| Formula | Space group | Case | Method | Remark | Result |
|---|---|---|---|---|---|
| InAg(100) surface | C2/m | d_slab = 14.4 Å | WC | doubtful | near-Fermi-level density of states (DOS, window half-width ≈ 0.2 eV) 0.333 states/eV per atom |
| B2 NiAl(110) surface | Pm-3m | d_slab = 10.2 Å | PBE | - | near-Fermi-level density of states (DOS, window half-width ≈ 0.2 eV) 0.491 states/eV per atom |
| Au(001) surface | Fm-3m | d_slab = 4.1 Å | PBEsol | - | near-Fermi-level density of states (DOS, window half-width ≈ 0.2 eV) 0.372 states/eV per atom |
| AuCd | R-3m | - | optB88-vdW | - | near-Fermi-level density of states (DOS, window half-width ≈ 0.2 eV) 0.301 states/eV per atom; mean carrier speed at the Fermi energy 12.18 10⁵ m/s |
| hcp Ag | - | - | LDA | - | near-Fermi-level density of states (DOS, window half-width ≈ 0.2 eV) 0.290 states/eV per atom |
| MnSb4(110) surface | C2/m | d_slab = 7.9 Å | RPBE | - | near-Fermi-level density of states (DOS, window half-width ≈ 0.2 eV) 0.527 states/eV per atom; spin polarisation in the vicinity of the Fermi level 14.62 %; maximum spin magnetic moment on a single atom 3.465 Bohr magnetons |
| rhombohedral Sb(0001) surface | R-3m | d_slab = 7.4 Å | PBEsol | doubtful | near-Fermi-level density of states (DOS, window half-width ≈ 0.2 eV) 0.101 states/eV per atom |
| MoPI | P63mc | two-dimensional structure, number of layers: 2 | r2SCAN | - | near-Fermi-level density of states (DOS, window half-width ≈ 0.2 eV) 0.484 states/eV per atom |
| Ni2Pd2PtFe | C2 | - | r2SCAN | - | near-Fermi-level density of states (DOS, window half-width ≈ 0.2 eV) 0.756 states/eV per atom; spin polarisation in the vicinity of the Fermi level -63.14 %; maximum spin magnetic moment on a single atom 3.337 Bohr magnetons |
| FeOCl | Pmmn | - | rev-vdW-DF2 | not the ground state | near-Fermi-level density of states (DOS, window half-width ≈ 0.2 eV) 1.065 states/eV per atom; spin polarisation in the vicinity of the Fermi level -45.45 %; maximum spin magnetic moment on a single atom 3.322 Bohr magnetons |
| PbGe5(001) surface | C2/m | d_slab = 9.8 Å | PBE+D3 | - | near-Fermi-level density of states (DOS, window half-width ≈ 0.2 eV) 0.313 states/eV per atom |
| In5NAs4 | R3m | - | r2SCAN | - | near-Fermi-level density of states (DOS, window half-width ≈ 0.2 eV) 0.080 states/eV per atom |
| FeCuSrO3(010) surface | Amm2 | d_slab = 3.9 Å | PBEsol | - | near-Fermi-level density of states (DOS, window half-width ≈ 0.2 eV) 0.312 states/eV per atom; spin polarisation in the vicinity of the Fermi level 58.11 %; maximum spin magnetic moment on a single atom 2.701 Bohr magnetons |
| AuSr2C(001) surface | Cmcm | d_slab = 5.0 Å | PBE | - | near-Fermi-level density of states (DOS, window half-width ≈ 0.2 eV) 1.598 states/eV per atom |
| FeCoB2 | I-4m2 | (100) surface, 7.3 Å film | PBEsol | - | near-Fermi-level density of states (DOS, window half-width ≈ 0.2 eV) 0.668 states/eV per atom; spin polarisation in the vicinity of the Fermi level -42.95 %; maximum spin magnetic moment on a single atom 1.772 Bohr magnetons |
| TiS2 | P-3m1 | two-dimensional structure, 1-layer slab | LDA (VWN) | doubtful | near-Fermi-level density of states (DOS, window half-width ≈ 0.2 eV) 0.174 states/eV per atom |
| TiSi(100) surface | Cmmm | d_slab = 9.1 Å | PBE | doubtful | near-Fermi-level density of states (DOS, window half-width ≈ 0.2 eV) 0.774 states/eV per atom |
| LiAuCuIn | F-43m | (110) surface, 4.4 Å film | PBEsol | - | near-Fermi-level density of states (DOS, window half-width ≈ 0.2 eV) 0.543 states/eV per atom |
| cubic SnP(001) surface | - | d_slab = 11.2 Å | revPBE | - | near-Fermi-level density of states (DOS, window half-width ≈ 0.2 eV) 0.437 states/eV per atom |
| TaZrC2(110) surface | P4/mmm | d_slab = 9.2 Å | PBE | - | near-Fermi-level density of states (DOS, window half-width ≈ 0.2 eV) 0.230 states/eV per atom |
| ordered Sn0.5Ge0.5(100) surface | C2/m | d_slab = 5.4 Å | r2SCAN+rVV10 | doubtful | near-Fermi-level density of states (DOS, window half-width ≈ 0.2 eV) 0.434 states/eV per atom |
| NiPdSi(010) surface | Amm2 | d_slab = 16.9 Å | PBEsol | - | near-Fermi-level density of states (DOS, window half-width ≈ 0.2 eV) 0.315 states/eV per atom |
| Al3Ag | C2/m | - | PBEsol | - | near-Fermi-level density of states (DOS, window half-width ≈ 0.2 eV) 0.321 states/eV per atom |
| VTiO4(100) surface | I-4m2 | d_slab = 3.8 Å | PBE | - | near-Fermi-level density of states (DOS, window half-width ≈ 0.2 eV) 0.567 states/eV per atom; spin polarisation in the vicinity of the Fermi level 81.85 %; maximum spin magnetic moment on a single atom 0.743 Bohr magnetons |
| Ge | P63/mmc | - | vdW-DF2 | - | near-Fermi-level density of states (DOS, window half-width ≈ 0.2 eV) 0.446 states/eV per atom; mean carrier speed at the Fermi energy 12.10 10⁵ m/s |
| ordered Sn0.5Si0.5(100) surface | I-4m2 | d_slab = 16.1 Å | PBE | - | near-Fermi-level density of states (DOS, window half-width ≈ 0.2 eV) 0.423 states/eV per atom |
| CuNi | - | (001)-oriented film, parent-cubic {311} orientation, thickness of about 8 Å, with replacement of the outermost copper by silver | PBE | - | near-Fermi-level density of states (DOS, window half-width ≈ 0.2 eV) 1.011 states/eV per atom; spin polarisation in the vicinity of the Fermi level -52.68 %; maximum spin magnetic moment on a single atom 0.403 Bohr magnetons |
| PdFe(11-20) surface | R-3m | d_slab = 6.8 Å | LDA | - | near-Fermi-level density of states (DOS, window half-width ≈ 0.2 eV) 1.054 states/eV per atom; spin polarisation in the vicinity of the Fermi level -56.46 %; maximum spin magnetic moment on a single atom 3.182 Bohr magnetons |
| ordered NiGe0.5Si0.5(010) surface | Pmc21 | d_slab = 16.9 Å | PBEsol | - | near-Fermi-level density of states (DOS, window half-width ≈ 0.2 eV) 0.436 states/eV per atom |
| NiPdSi2 | Pmn21 | - | LDA | - | near-Fermi-level density of states (DOS, window half-width ≈ 0.2 eV) 0.248 states/eV per atom |
| Zr2NC | R-3m | - | PW91 | - | near-Fermi-level density of states (DOS, window half-width ≈ 0.2 eV) 0.259 states/eV per atom; mean carrier speed at the Fermi energy 7.990 10⁵ m/s |
| Mn2B(101) surface | I4/mcm | d_slab = 8.0 Å | PBE | doubtful | near-Fermi-level density of states (DOS, window half-width ≈ 0.2 eV) 1.280 states/eV per atom |